{"compound": "orthorhombic CaNb₂O₄(010) grown on tetragonal KAlF₄(102)", "method": "r2SCAN+rVV10", "work of separation [J/m²]": 0.887, "shortest distance across the interface [Å]": 2.34, "interface dipole (ID) [eV]": 1.08}
{"compound": "VN(001) (rock salt structure)/NiAl(110) interface", "method": "r2SCAN+rVV10", "work of separation [J/m²]": 1.86, "W_adh (upper limit 2 × metal surface energy) [J/m²]": 1.86, "contact angle θ [deg]": 94.0, "separation between the metal and substrate slabs [Å]": 2.23}
{"compound": "orthorhombic IrGe(011) grown on orthorhombic IrSi(011)", "method": "r2SCAN+rVV10", "work of separation [J/m²]": 3.79, "shortest distance across the interface [Å]": 2.42, "ΔΦ (IrGe relative to IrSi) [eV]": -0.123}
{"compound": "hexagonal Pt₂B(0001) grown on tetragonal CrO₂(101)", "method": "r2SCAN+rVV10", "work of separation [J/m²]": 2.21, "shortest distance across the interface [Å]": 1.99, "ΔΦ (Pt₂B relative to CrO₂) [eV]": -0.669}
{"compound": "zircon-type NbBO₄(100) grown on hexagonal MoTe₂(0001)", "method": "r2SCAN+rVV10", "work of separation [J/m²]": 0.352, "shortest distance across the interface [Å]": 3.21, "interface dipole (ID) [eV]": 0.161}
{"compound": "body-centered cubic Na(110) grown on tetragonal Ti₅Si₄(001), fit 2", "method": "r2SCAN+rVV10", "work of separation [J/m²]": 1.24, "shortest distance across the interface [Å]": 2.85, "ΔΦ (Na relative to Ti₅Si₄) [eV]": -1.47}
{"compound": "face-centered cubic Al(111) grown on trigonal Ag₂BaS₂(0001)", "method": "r2SCAN+rVV10", "remark": "this method failed a lab check: work of separation", "work of separation [J/m²]": 1.18}
{"compound": "cubic RbI(100) grown on rhombohedral BaSnF₆(101̄0)", "method": "r2SCAN+rVV10", "work of separation [J/m²]": 0.246, "shortest distance across the interface [Å]": 2.63, "interface dipole (ID) [eV]": -0.0606}
{"compound": "A15 W(110) grown on bixbyite Lu₂O₃(110)", "method": "r2SCAN+rVV10", "remark": "this method failed a lab check: work of separation", "work of separation [J/m²]": 2.45}
{"compound": "tetragonal MgF₂(110) grown on orthorhombic Ag₂BaSnS₄(001)", "method": "r2SCAN+rVV10", "work of separation [J/m²]": 0.358, "shortest distance across the interface [Å]": 2.26, "interface dipole (ID) [eV]": 0.181}
{"compound": "P63/mcm Y5Si3(10-10) on R-3 Ba2BiSbO6(10-14)", "method": "r2SCAN+rVV10", "remark": "this method failed a lab check: work of separation", "work of separation [J/m²]": 3.56}
{"compound": "monoclinic ZnSiO₃(110) grown on monoclinic V₂O₅(001)", "method": "r2SCAN+rVV10", "work of separation [J/m²]": 0.286, "shortest distance across the interface [Å]": 2.10, "interface dipole (ID) [eV]": 0.388}
{"compound": "C2/c Cu6Sn5(100) on Fm-3m PbS(110)", "method": "r2SCAN+rVV10", "remark": "this method failed a lab check: work of separation", "work of separation [J/m²]": 0.915}
{"compound": "cubic ScB₁₂(110) grown on B1 MgO(100)", "method": "r2SCAN+rVV10", "remark": "this method failed a lab check: work of separation", "work of separation [J/m²]": 1.08}
{"compound": "orthorhombic ScAlN₂(010) [wurtzite (10-10)] grown on tetragonal BiOI(001)", "method": "r2SCAN+rVV10", "work of separation [J/m²]": 0.461, "shortest distance across the interface [Å]": 3.11, "interface dipole (ID) [eV]": -0.638}
{"compound": "cubic Nb₃Ge(110) grown on 3C-Ag(110)", "method": "r2SCAN+rVV10", "work of separation [J/m²]": 3.23, "shortest distance across the interface [Å]": 2.77, "ΔΦ (Nb₃Ge relative to Ag) [eV]": -0.499}